| Formula | System | Method | Remark | Result |
|---|---|---|---|---|
| ScGe2SbSe5 | two-dimensional crystal | PBE | doubtful | EA 4.05 eV |
| tetragonal WSi2 | Ge incorporated on the Si sublattice (Ge_Si), 1 in 18 | PBEsol | - | N(E) within ~0.4 eV of E_F 0.145 states/eV per atom |